DFT results

- a 5-atom Al cluster on Cu(100), lowest flat-lying form: r2SCAN+rVV10 shortest Al-Al internuclear distance in the cluster 2.61 Å, shortest interatomic distance to Cu in the surface 2.41 Å, net Hirshfeld spin moment of the cluster 0.0 Bohr magnetons, adhesion energy relative to the free cluster frozen in its supported geometry (positive = bound) 11.66 eV
- supported Al_2 cluster on bare WC(0001), W-terminated, lowest flat-lying form: r2SCAN+rVV10 shortest Al-Al internuclear distance in the cluster 2.64 Å, shortest interatomic distance to W in the surface 2.60 Å, net Hirshfeld spin moment of the cluster 0.6 Bohr magnetons, adhesion energy relative to the free cluster frozen in its supported geometry (positive = bound) 6.17 eV
- 4-atom Al cluster on TiN(111) capped by 1 ML O occupying the N sites of the following layer, lowest heaped or upright form: r2SCAN+rVV10 (remark: an idealized termination) shortest Al-Al internuclear distance in the cluster 2.60 Å, shortest interatomic distance to O in the surface 1.85 Å, total Bader charge of the cluster 4.59 e, net Hirshfeld spin moment of the cluster 0.7 Bohr magnetons, adhesion energy relative to the free cluster frozen in its supported geometry (positive = bound) 8.29 eV
- a 2-atom Al cluster on bare Ge(100), with buckled dimers (p(2×2)), lowest flat-lying form: r2SCAN+rVV10 (remark: may include a change of the surface itself) shortest Al-Al internuclear distance in the cluster 2.67 Å, shortest interatomic distance to Ge in the surface 2.50 Å, total Bader charge of the cluster 2.15 e, net Hirshfeld spin moment of the cluster 0.0 Bohr magnetons, adhesion energy relative to the free cluster frozen in its supported geometry (positive = bound) 5.64 eV
- a 6-atom Al cluster on W(110), lowest heaped or upright form: r2SCAN+rVV10 shortest Al-Al internuclear distance in the cluster 2.53 Å, shortest interatomic distance to W in the surface 2.52 Å, net Hirshfeld spin moment of the cluster 0.0 Bohr magnetons, adhesion energy relative to the free cluster frozen in its supported geometry (positive = bound) 15.32 eV
- Al_2 on α-Al2O3(0001) with 15.3 μ-OH per nm² (hydroxylated surface), lowest heaped or upright form: r2SCAN+rVV10 shortest Al-Al internuclear distance in the cluster 2.57 Å, shortest interatomic distance to O in the surface 1.91 Å, total Bader charge of the cluster 0.21 e, net Hirshfeld spin moment of the cluster 1.6 Bohr magnetons, adhesion energy relative to the free cluster frozen in its supported geometry (positive = bound) 1.57 eV
- a 4-atom Al cluster on Si(111), with one CH3 on each top Si atom, lowest heaped or upright form: r2SCAN+rVV10 shortest Al-Al internuclear distance in the cluster 2.52 Å, shortest interatomic distance to H in the surface 2.47 Å, total Bader charge of the cluster 0.07 e, net Hirshfeld spin moment of the cluster 0.0 Bohr magnetons, adhesion energy relative to the free cluster frozen in its supported geometry (positive = bound) 0.31 eV
- Al_2 adsorbed on pristine β-Mo2N(001), lowest flat-lying form: DFT (PBEsol) shortest Al-Al internuclear distance in the cluster 2.87 Å, shortest interatomic distance to N in the surface 1.93 Å, total Bader charge of the cluster 1.18 e, net Hirshfeld spin moment of the cluster 0.0 Bohr magnetons, adhesion energy relative to the free cluster frozen in its supported geometry (positive = bound) 6.58 eV